According to linear response in r2SCAN, WNbTi2C4 (space group #194) has an electron-phonon coupling λ of 0.57.
At the linear response in r2SCAN level, Al2Mo3Ge4 (space group #21) shows an electron-phonon coupling λ of 0.42.
At the linear response in r2SCAN level, ZrNb12N (space group I4/mmm) (spin-orbit: if heavy) shows an electron-phonon coupling λ of 1.27.
At the linear response in r2SCAN level, In3S4 (space group #65) shows an electron-phonon coupling λ of 0.36.
According to linear response in r2SCAN, Rh3NiNd2Ge4 (space group #115) has an electron-phonon coupling λ of 0.73.
According to linear response in r2SCAN, Zr5Zn2 (space group I4/mmm) (spin-orbit: if heavy) has an electron-phonon coupling λ of 0.78.
At the linear response in r2SCAN level, NbZrC2 (space group #164) (spin-orbit: if heavy) shows an electron-phonon coupling λ of 0.80.
At the linear response in r2SCAN level, hcp Ru (space group P63/mmc) shows an electron-phonon coupling λ of 0.47. When Ru (P63/mmc) is measured, the electron–phonon coupling constant is 0.38 (by McMillan's formula, from Tc and Debye temperature with mu* = 0.13).
At the linear response in r2SCAN level, Mo6IrGe (space group Pm-3) shows an electron-phonon coupling λ of 0.41.
According to linear response in r2SCAN, BeCo3Si4 (space group #12) has an electron-phonon coupling λ of 0.51.
At the linear response in PBEsol level, WV5Si2 (space group #115) shows an electron-phonon coupling λ of 1.16.
According to linear response in r2SCAN, ZnAg2Ba6 (space group #69) has an electron-phonon coupling λ of 0.38.
At the linear response in r2SCAN level, PSe2 (space group #164) (spin-orbit: if heavy) shows an electron-phonon coupling λ of 0.63.
At the linear response in r2SCAN level, Nb4CN2 (space group I4/mmm) (spin-orbit: if heavy) shows an electron-phonon coupling λ of 0.92.
At the linear response in r2SCAN level, Nb5Si3 (space group I4/mcm) (spin-orbit: if heavy) shows an electron-phonon coupling λ of 0.31.
At the linear response in r2SCAN level, Al3Ba3Ge2Si (space group #189) (spin-orbit: if heavy) shows an electron-phonon coupling λ of 1.37.